Bi6MgO8(SO4)2 [C2], antisite Mg on the Bi sublattice (MgBi), Wyck. 4c, x/a = 0.02, y/b = 0, z/c = 0.69 / r2SCAN with HSE06 band edges (remark: further charges may be stable) / zero phonon line (electron capture at charge 0): 3.14 eV / relaxation energy (electron capture at charge 0): 1.27 eV / mean phonon energy (electron capture at charge 0): 44 meV / lower bound on the Huang Rhys factor (electron capture at charge 0): 28.7 / classical barrier to nonradiative capture (electron capture at charge 0): 0.69 eV / emission peak if radiative (electron capture at charge 0): 1.87 eV